DFT results

With r2SCAN+U, we obtain for ZnNi2WO6 (R3) an elastic constant (C11) of 245 GPa, an elastic constant (C12) of 102 GPa, an elastic constant (C13) of 62.9 GPa, an elastic constant (C33) of 189 GPa, an elastic constant (C44) of 37.5 GPa and an elastic constant (C14) of 19.3 GPa.